Computed values

AlGaTe3 (No. 9); r2SCAN; lattice thermal conductivity along the most conductive direction at 300 K (r2SCAN): 4.96 W/m·K
O4SnZr (No. 13), temperature: 300; r2SCAN; lattice thermal conductivity along the most conductive direction at 300 K (r2SCAN): 14.03 W/m·K; κL (avg., isotopically pure, 300 K, r2SCAN-BTE): 12.66 W/m·K; r2SCAN BTE 4ph share of heat-carrying phonon scattering at T = 300 K: 2.8 %; phonon mean-free-path at a normalised accumulated thermal conductivity of 0.5 at 300 K (Peierls–Boltzmann equation, r²SCAN): 48.0 nm; r2SCAN-BTE κl ∥ a at 300 K: 13.82 W/m·K; κL along b at 300 K (r2SCAN, phonon BTE): 10.37 W/m·K
CaAl2O4 (monocalcium aluminate) (No. 11); r2SCAN; lattice thermal conductivity along the most conductive direction at 300 K (r2SCAN): 21.61 W/m·K
double perovskite strontium aluminum tantalate (No. 225), temperature: 300; r2SCAN; lattice thermal conductivity along the most conductive direction at 300 K (r2SCAN): 9.25 W/m·K; κL (avg., isotopically pure, 300 K, r2SCAN-BTE): 9.26 W/m·K; r2SCAN BTE 4ph share of heat-carrying phonon scattering at T = 300 K: 15.1 %; phonon mean-free-path at a normalised accumulated thermal conductivity of 0.5 at 300 K (Peierls–Boltzmann equation, r²SCAN): 7.2 nm; r2SCAN-BTE κl ∥ a at 300 K: 9.25 W/m·K; κL along b at 300 K (r2SCAN, phonon BTE): 9.25 W/m·K
B2CaGeO6 (No. 148); r2SCAN; lattice thermal conductivity along the most conductive direction at 300 K (r2SCAN): 15.45 W/m·K
Sr2Al2SiO7 (P21); r2SCAN; lattice thermal conductivity along the most conductive direction at 300 K (r2SCAN): 4.45 W/m·K
dolomite-type B2O6SnSr; r2SCAN; lattice thermal conductivity along the most conductive direction at 300 K (r2SCAN): 8.72 W/m·K
ZrO2 (Pca21); r2SCAN; lattice thermal conductivity along the most conductive direction at 300 K (r2SCAN): 9.73 W/m·K
GaO3Sc (No. 185); r2SCAN; lattice thermal conductivity along the most conductive direction at 300 K (r2SCAN): 13.40 W/m·K
Lu2O5Zr (No. 63); r2SCAN; lattice thermal conductivity along the most conductive direction at 300 K (r2SCAN): 13.74 W/m·K
La2MgO6Pd (No. 14); r2SCAN; lattice thermal conductivity along the most conductive direction at 300 K (r2SCAN): 5.10 W/m·K
pyrochlore-type lanthanum zirconate; r2SCAN; lattice thermal conductivity along the most conductive direction at 300 K (r2SCAN): 2.44 W/m·K
O6SnTi2 (No. 162); r2SCAN; lattice thermal conductivity along the most conductive direction at 300 K (r2SCAN): 8.29 W/m·K
Sr3(BO3)2 (R-3c); r2SCAN; lattice thermal conductivity along the most conductive direction at 300 K (r2SCAN): 1.31 W/m·K
Lu4O12Zr3 (No. 2); r2SCAN; lattice thermal conductivity along the most conductive direction at 300 K (r2SCAN): 5.63 W/m·K
zircon-type scandium vanadate (No. 141); r2SCAN; lattice thermal conductivity along the most conductive direction at 300 K (r2SCAN): 3.96 W/m·K